Q: What does DFT (r2SCAN) give for Co$_3$Ir$_2$Ga$_4$Al (C2/m, monoclinic)?
A: The largest atomic magnetic moment is 0.93 μB, the saturation magnetization is 0.00 T, the absolute value of the spin polarization at E$_F$ is 0.00 % and the lowest energy among non-FM spin configurations, referenced to FM is -27 meV per magnetic atom.

Task: estimate the hybrid DFT (HSE06) result for Nd2Ti2O7 (Fd-3m) (remark: 4f levels left out).
Answer: calculated direct gap E$_g$^dir 4.51 eV

Q: What does HSEsol give for Sr$_7$Sc$_{16}$TeSe$_{32}$ (C2/m, monoclinic)?
A: The magnetization M is 0.00 μB per atom.

Task: estimate the r²SCAN+rVV10 result for the (011) face of Pt$_2$AgAu$_3$ (Cmcm, orthorhombic).
Answer: E$_{vac}$ − E$_F$ 5.07 eV